DFT results

Compound; Case; Theory; Remark; per-cell infrared absorption intensity for light polarized normal to the surface [km/mol]
otherwise H-covered Si(110); "band of the symmetric Ga-Cl stretch of Cl bonded to Ga (mixed with the Si-Ga stretch of Ga bonded to two Cl and Si; motion of the slab's own bonds; one mode per cell) at the reacting site after the step GaCl3(g) → GaCl2* + Cl* (at two bonded surface atoms (bare Si and bare Si)), 1.3 nm² cell"; GGA-PBEsol; "not checked against measurements; the product may have lower forms; less sure, as it couples to atoms that were held"; 12
Ru(0001) with 0.25 ML of O in hcp hollows, (2×2); band of the up-and-down vibration of H bonded to three Ru (2 modes per cell) at the reacting site after the step H2 → H* + H* (H2 dissociates at a bond to H), slab model with a cell area of 1.0 nm²; r2SCAN+rVV10; "not checked against measurements; the product may have lower forms"; 0.6
amorphous InGaZnO4 with 6.9 OH per nm²; "band of the umbrella of CH3 bonded to C (mixed with the wag of CH2 bonded to C and O; 3 modes per cell) at the reacting site after the step O-H* + Si(OEt)4 → O-Si(OEt)3* + EtOH, 1.2 nm² cell"; GGA-PBEsol; "not checked against measurements; one small patch, and a learned potential made the glass; the product may have lower forms"; 2.5
α-cristobalite SiO₂(101) surface with 4.9 single silanol groups per nm²; "band of the symmetric C-H stretch of CH2 bonded to two C (mixed with the C-H stretch of CH bonded to two C and Ir; the higher in wavenumber of 2 such; 2 modes per cell) at the reacting site after the step O-H* + Ir(EtCp)(cod) → O-Ir(cod)* + EtCpH (cod = 1,5-cyclooctadiene), slab model with a cell area of 1.6 nm²"; r2SCAN+rVV10; "not checked against measurements; the product may have lower forms"; 51
(-111) facet of monoclinic HfO₂ hydroxylated to 2.3 terminal and 2.3 bridging OH sites per nm²; "band of the bend of OH bonded to two Hf (mixed with the antisymmetric Hf-O stretch of O bonded to two Hf; the 4th highest in wavenumber of 4 such; one mode per cell) at the reacting site after the step O-H* + Hf(OMe)4 → O-Hf(OMe)3* + MeOH, slab model with a cell area of 1.3 nm²"; r2SCAN+rVV10; "not checked against measurements; the product may have lower forms"; 66
β-Si3N4(0001) with 6.0 NH2 and 6.0 NH per nm²; "band of the bend of NH bonded to Hf and Si (mixed with the motion of the slab's own bonds; one mode per cell) at the reacting site before the step N-Hf(NH2)(NMe2)2* + NH3 → N-Hf(NH2)2(NMe2)* + HNMe2 (earlier: Hf(NMe2)4 binds at N-H and loses NMe2 as HNMe2, then NH3 replaces the grafted group's NMe2 with NH2, releasing HNMe2), 1.5 nm² cell"; rev-vdW-DF2; not checked against measurements; 130
clean Mo(110); "band of the antisymmetric N-C stretch of CH3 bonded to N (mixed with the rock of CH3 bonded to N; one mode per cell) at the reacting site before the step NMe2* → MeN=CH2* + H* (earlier: NMe2 is adsorbed alone), slab model with a cell area of 1.1 nm²"; r2SCAN+rVV10; not checked against measurements; 0.0
Ir(111)-(2×2)-O (fcc hollow, 1/4 ML); band of the Pt-C stretch of CH3 bonded to Pt (2 modes per cell) at the reacting site after the step Pt(MeCp)Me3 → C9H15Pt* + H* (Pt(MeCp)Me3 dissociates at a C-H bond of the ring's methyl), slab model with a cell area of 1.0 nm²; r2SCAN+rVV10; "not checked against measurements; the product may have lower forms"; 11
hydroxylated tetragonal SrTiO3(001), SrO-ended, with 3.3 OH that bridge two Sr and 3.3 lattice OH per nm²; "band of the Ti-O stretch of OH bonded to two Sr and Ti (mixed with the symmetric Sr-O stretch of OH bonded to two Sr and Ti; skeletal bend at OH bonded to two Sr and Ti; 3 modes per cell), 1.2 nm² cell"; rev-vdW-DF2; "not checked against measurements; the real surface's full reconstruction is left out; less sure, as it couples to atoms that were held"; 1.8